DFT results

1. Ru (space group Fm-3m), cleavage on the (100) plane, cut between atomic planes 1.89 Å apart: r²SCAN (remark: r2SCAN probably overstates the clean faces' magnetism) traction (at a rigid opening of 1.4 Å) 26.3 GPa, traction (at a rigid opening of 1.9 Å) 14.5 GPa, traction (at a rigid opening of 2.6 Å) 5.75 GPa, traction (at a rigid opening of 3.6 Å) 1.45 GPa
2. Al (space group Fm-3m, no. 225), decohesion between adjacent (311) planes, interlayer spacing 1.20 Å at the cleavage plane: r²SCAN traction (at a rigid opening of 0.15 Å) 7.62 GPa, traction (at a rigid opening of 0.3 Å) 12.1 GPa, traction (at a rigid opening of 0.45 Å) 14.3 GPa, traction (at a rigid opening of 0.6 Å) 14.8 GPa, traction (at a rigid opening of 0.8 Å) 13.7 GPa, traction (at a rigid opening of 1.05 Å) 11.0 GPa
3. WSi2 (space group I4/mmm, no. 139), decohesion between adjacent (103) planes, C11b structure, cleaved between layers 2.00 Å apart, both surfaces terminated by W and Si: r²SCAN traction (at a rigid opening of 0.15 Å) 25.6 GPa, traction (at a rigid opening of 0.3 Å) 40.3 GPa, traction (at a rigid opening of 0.45 Å) 46.7 GPa, traction (at a rigid opening of 0.52 Å) 47.4 GPa, traction (at a rigid opening of 0.6 Å) 46.6 GPa, traction (at a rigid opening of 0.8 Å) 40.4 GPa
4. Cu (space group Fm-3m, no. 225), decohesion at a (111) layer of sulfur atoms substituting for copper, S areal density 4.52 nm⁻², i.e. 1 per 4 in-plane primitive cells, uncharged cell, interlayer spacing 2.06 Å at the cut: r²SCAN traction (at a rigid opening of 0.25 Å) 12.9 GPa, traction (at a rigid opening of 0.45 Å) 15.1 GPa, traction (at a rigid opening of 0.65 Å) 14.4 GPa, traction (at a rigid opening of 0.9 Å) 12.0 GPa, traction (at a rigid opening of 1.4 Å) 7.20 GPa, traction (at a rigid opening of 2.2 Å) 2.72 GPa
5. Si (space group Fd-3m), cleavage through a sheet of Ge on Si sites in the (100) plane, 1.69 Ge per nm² or 1 per 4 primitive cells of the plane, neutral cell, cut between atomic planes 1.36 Å apart: r²SCAN traction (at a rigid opening of 2.2 Å) 6.32 GPa
6. NaCl (space group Fm-3m, no. 225), decohesion between adjacent (100) planes, both surfaces Na–Cl terminated, initial interplanar distance 2.80 Å at the cleavage plane: r²SCAN traction (at a rigid opening of 0.15 Å) 2.12 GPa, traction (at a rigid opening of 0.3 Å) 3.08 GPa, traction (at a rigid opening of 0.45 Å) 3.51 GPa, traction (at a rigid opening of 0.6 Å) 3.10 GPa, traction (at a rigid opening of 0.8 Å) 2.19 GPa, traction (at a rigid opening of 1.05 Å) 2.19 GPa
7. GeTe (space group R3m, no. 160), decohesion between adjacent (11-20) planes, polar rhombohedral structure, cut between atomic planes 2.09 Å apart, with Ge and Te outermost on both sides: r²SCAN traction (at a rigid opening of 0.15 Å) 3.83 GPa, traction (at a rigid opening of 0.3 Å) 6.08 GPa, traction (at a rigid opening of 0.45 Å) 7.21 GPa, traction (at a rigid opening of 0.6 Å) 7.48 GPa, traction (at a rigid opening of 0.8 Å) 7.03 GPa, traction (at a rigid opening of 1.05 Å) 5.86 GPa
8. PbTe (space group Fm-3m), cleavage on the (110) plane, cut between atomic planes 2.31 Å apart, with Pb and Te outermost on both sides: r²SCAN traction (at a rigid opening of 1.05 Å) 4.78 GPa, traction (at a rigid opening of 1.4 Å) 3.66 GPa, traction (at a rigid opening of 1.9 Å) 2.27 GPa, traction (at a rigid opening of 2.6 Å) 1.03 GPa, traction (at a rigid opening of 3.6 Å) 0.32 GPa
9. TiN (space group Fm-3m), cleavage on the (311) plane, cut between atomic planes 0.64 Å apart, with N outermost on one side and Ti on the other: r²SCAN (remark: r2SCAN probably overstates the clean faces' magnetism) traction (at a rigid opening of 1.05 Å) 33.3 GPa, traction (at a rigid opening of 1.4 Å) 24.2 GPa, traction (at a rigid opening of 1.9 Å) 14.0 GPa, traction (at a rigid opening of 2.6 Å) 5.39 GPa, traction (at a rigid opening of 3.6 Å) 1.36 GPa
10. Fe (space group Im-3m, no. 229), decohesion at a (110) layer of germanium atoms substituting for iron, Ge areal density 4.55 nm⁻², i.e. 1 per 4 in-plane primitive cells, uncharged cell, interlayer spacing 1.97 Å at the cut: GGA-PBEsol traction (at a rigid opening of 0.25 Å) 27.6 GPa, traction (at a rigid opening of 0.45 Å) 34.6 GPa, traction (at a rigid opening of 0.53 Å) 35.1 GPa, traction (at a rigid opening of 0.65 Å) 34.3 GPa, traction (at a rigid opening of 0.9 Å) 29.3 GPa, traction (at a rigid opening of 1.4 Å) 17.3 GPa
11. Co (space group P63/mmc, no. 194), decohesion at a (0001) layer of beryllium atoms substituting for cobalt, Be areal density 4.78 nm⁻², i.e. 1 per 4 in-plane primitive cells, uncharged cell, interlayer spacing 1.98 Å at the cut: GGA-PBEsol traction (at a rigid opening of 0.25 Å) 27.5 GPa, traction (at a rigid opening of 0.45 Å) 34.8 GPa, traction (at a rigid opening of 0.55 Å) 35.5 GPa, traction (at a rigid opening of 0.65 Å) 35.0 GPa, traction (at a rigid opening of 0.9 Å) 30.0 GPa, traction (at a rigid opening of 1.4 Å) 18.0 GPa
12. TaC (space group Fm-3m, no. 225), decohesion between adjacent (111) planes, cleaved between atomic layers 1.29 Å apart, one surface C-terminated and the other Ta-terminated: r²SCAN traction (at a rigid opening of 1.05 Å) 59.4 GPa, traction (at a rigid opening of 1.4 Å) 40.3 GPa, traction (at a rigid opening of 1.9 Å) 18.6 GPa, traction (at a rigid opening of 2.6 Å) 6.02 GPa, traction (at a rigid opening of 3.6 Å) 1.30 GPa
13. BN (space group P63/mmc, no. 194), decohesion between adjacent (0001) planes, layered hexagonal structure, cleaved between atomic planes separated by 3.26 Å, each surface terminated by both B and N: r2SCAN+rVV10 traction (at a rigid opening of 0.15 Å) 1.34 GPa, traction (at a rigid opening of 0.3 Å) 2.02 GPa, traction (at a rigid opening of 0.45 Å) 2.33 GPa, traction (at a rigid opening of 0.55 Å) 2.36 GPa, traction (at a rigid opening of 0.6 Å) 2.36 GPa, traction (at a rigid opening of 0.8 Å) 2.23 GPa
14. Ag (space group Fm-3m, no. 225), decohesion between adjacent (110) planes, interlayer spacing 1.45 Å at the cleavage plane: r²SCAN traction (at a rigid opening of 1.4 Å) 8.39 GPa, traction (at a rigid opening of 1.9 Å) 5.35 GPa, traction (at a rigid opening of 2.6 Å) 2.56 GPa, traction (at a rigid opening of 3.6 Å) 0.65 GPa
15. TiO2 (space group P42/mnm, no. 136), decohesion between adjacent (100) planes, tetragonal rutile structure, split between adjacent oxygen planes spaced 0.50 Å apart: r²SCAN traction (at a rigid opening of 0.15 Å) 15.5 GPa, traction (at a rigid opening of 0.3 Å) 23.7 GPa, traction (at a rigid opening of 0.45 Å) 26.8 GPa, traction (at a rigid opening of 0.51 Å) 27.1 GPa, traction (at a rigid opening of 0.6 Å) 26.7 GPa, traction (at a rigid opening of 0.8 Å) 23.8 GPa
16. VAl3 (space group I4/mmm, no. 139), decohesion between adjacent (001) planes, D022 structure, cut between atomic planes 2.06 Å apart, with Al outermost on one side and V and Al on the other: r²SCAN (remark: r2SCAN probably overstates the clean faces' magnetism) traction (at a rigid opening of 0.15 Å) 14.1 GPa, traction (at a rigid opening of 0.3 Å) 23.0 GPa, traction (at a rigid opening of 0.45 Å) 27.0 GPa, traction (at a rigid opening of 0.6 Å) 28.6 GPa, traction (at a rigid opening of 0.64 Å) 28.6 GPa, traction (at a rigid opening of 0.8 Å) 27.6 GPa
17. Zn (space group P63/mmc, no. 194), decohesion between adjacent (0001) planes, interlayer spacing 2.46 Å at the cleavage plane: r²SCAN traction (at a rigid opening of 1.4 Å) 2.71 GPa, traction (at a rigid opening of 1.9 Å) 2.11 GPa, traction (at a rigid opening of 2.6 Å) 1.38 GPa, traction (at a rigid opening of 3.6 Å) 0.21 GPa
18. Al2O3 (space group R-3c), cleavage on the (10-10) plane, corundum-type structure, cut between atomic planes 1.15 Å apart, with O outermost on both sides: r²SCAN traction (at a rigid opening of 1.05 Å) 39.8 GPa, traction (at a rigid opening of 1.4 Å) 26.3 GPa, traction (at a rigid opening of 1.9 Å) 13.4 GPa, traction (at a rigid opening of 2.6 Å) 5.02 GPa, traction (at a rigid opening of 3.6 Å) 1.22 GPa
19. InP (space group F-43m), cleavage on the (110) plane, cut between atomic planes 2.09 Å apart, with In and P outermost on both sides: r²SCAN traction (at a rigid opening of 0.15 Å) 7.16 GPa, traction (at a rigid opening of 0.3 Å) 11.5 GPa, traction (at a rigid opening of 0.45 Å) 13.6 GPa, traction (at a rigid opening of 0.6 Å) 14.4 GPa, traction (at a rigid opening of 0.64 Å) 14.4 GPa, traction (at a rigid opening of 0.8 Å) 14.0 GPa
20. TiSi2 (space group Fddd, no. 70), decohesion between adjacent (001) planes, C54-type structure, setting with b < a < c, cleavage between layers 2.13 Å apart, mixed Ti/Si termination on both faces: r²SCAN traction (at a rigid opening of 1.05 Å) 19.7 GPa, traction (at a rigid opening of 1.4 Å) 10.5 GPa, traction (at a rigid opening of 1.9 Å) 4.22 GPa, traction (at a rigid opening of 2.6 Å) 1.56 GPa, traction (at a rigid opening of 3.6 Å) 0.45 GPa
21. Rh (space group Fm-3m, no. 225), (111) cleavage through a layer of interstitial H, H areal density 4.0 nm⁻², i.e. 1 per 4 in-plane primitive cells, uncharged cell, interlayer spacing 2.19 Å at the cut: r²SCAN traction (at a rigid opening of 0.25 Å) 27.3 GPa, traction (at a rigid opening of 0.45 Å) 31.7 GPa, traction (at a rigid opening of 0.65 Å) 29.6 GPa, traction (at a rigid opening of 0.9 Å) 24.1 GPa, traction (at a rigid opening of 1.4 Å) 13.1 GPa, traction (at a rigid opening of 2.2 Å) 4.07 GPa
22. TiC (space group Fm-3m, no. 225), decohesion between adjacent (111) planes, cleaved between atomic layers 1.25 Å apart, one surface C-terminated and the other Ti-terminated: r²SCAN (remark: r2SCAN probably overstates the clean faces' magnetism) traction (at a rigid opening of 0.15 Å) 35.8 GPa, traction (at a rigid opening of 0.3 Å) 60.0 GPa, traction (at a rigid opening of 0.45 Å) 73.9 GPa, traction (at a rigid opening of 0.6 Å) 79.7 GPa, traction (at a rigid opening of 0.69 Å) 80.5 GPa, traction (at a rigid opening of 0.8 Å) 79.2 GPa
23. AlN (space group P63mc), cleavage through a sheet of interstitial Li in the (10-10) plane, wurtzite structure, 1.62 Li per nm² or 1 per 4 primitive cells of the plane, neutral cell, cut between atomic planes 1.79 Å apart, with Al and N outermost on both sides: r²SCAN traction (at a rigid opening of 0.25 Å) 34.3 GPa, traction (at a rigid opening of 0.45 Å) 38.7 GPa, traction (at a rigid opening of 0.65 Å) 35.6 GPa, traction (at a rigid opening of 0.9 Å) 28.6 GPa, traction (at a rigid opening of 1.4 Å) 15.4 GPa, traction (at a rigid opening of 2.2 Å) 4.68 GPa
24. MoP (space group P-6m2, no. 187), decohesion between adjacent (0001) planes, WC-type, cleaved between atomic layers 1.59 Å apart to give P- and Mo-terminated surfaces: r²SCAN traction (at a rigid opening of 1.05 Å) 28.4 GPa, traction (at a rigid opening of 1.4 Å) 18.3 GPa, traction (at a rigid opening of 1.9 Å) 10.9 GPa, traction (at a rigid opening of 2.6 Å) 5.34 GPa, traction (at a rigid opening of 3.6 Å) 1.53 GPa